Simulation summary

Formula	Space group	Case	Theory	Remark	Result
FeHf₃	Pnma	-	LDA (VWN)	-	mean density of states in a window of roughly ±0.4 eV centred on E_F 1.070 states/eV per atom
MoNb₂TaC₄	P1	Cm order	HSE06 hybrid DFT	doubtful: the cells may differ in a second way, such as a distortion that only some of them made, so their differences needn't come from the stated change	mean density of states in a window of roughly ±0.4 eV centred on E_F 0.223 states/eV per atom
Fe2Ni3Ge	P-3m1	-	DFT (PBEsol)	doubtful: the cells may differ in a second way, such as a distortion that only some of them made, so their differences needn't come from the stated change	mean density of states in a window of roughly ±0.4 eV centred on E_F 0.850 states/eV per atom; spin polarization near the Fermi level -38.61 %; max. atomic spin moment m_s 2.654 μB
Sr2VNbO6	C2/m	no spin	r2SCAN meta-GGA	-	mean density of states in a window of roughly ±0.4 eV centred on E_F 0.371 states/eV per atom
BiTl₂IrO₈	Cmmm	-	DFT-LDA	-	mean density of states in a window of roughly ±0.4 eV centred on E_F 0.411 states/eV per atom
Nb2MoAl	Pm-3m	-	DFT-LDA	-	mean density of states in a window of roughly ±0.4 eV centred on E_F 0.814 states/eV per atom
ordered Cs₀.₅Rb₀.₅AgBr₃	P4/mmm	P4/mmm order with 67% unlike pairs	DFT (PBEsol)	-	mean density of states in a window of roughly ±0.4 eV centred on E_F 0.260 states/eV per atom; energy per atom referenced to the I4̄m2 atomic arrangement -0.531 meV atom⁻¹
HfTiSe2Te2	P3m1	-	HSE06+D3(BJ)	doubtful: the average over energy may be far from the value at the Fermi level itself, and can even change the other way	mean density of states in a window of roughly ±0.4 eV centred on E_F 0.238 states/eV per atom
Pb₂ZnBeAs₄	Fmm2	-	r2SCAN meta-GGA	-	mean density of states in a window of roughly ±0.4 eV centred on E_F 0.097 states/eV per atom
BiPbIn	Pnma	-	r2SCAN meta-GGA	doubtful	mean density of states in a window of roughly ±0.4 eV centred on E_F 0.462 states/eV per atom
Al₅GaCo₆	Cmmm	+1% biaxial strain in the (001) plane	r2SCAN meta-GGA	-	mean density of states in a window of roughly ±0.4 eV centred on E_F 0.480 states/eV per atom; strain energy per atom 2.591 meV atom⁻¹; avg. in-plane stress (+ = tension) 3.571 GPa
Ni₄YB	P6/mmm	at 7.5 GPa	r2SCAN meta-GGA	-	mean density of states in a window of roughly ±0.4 eV centred on E_F 0.524 states/eV per atom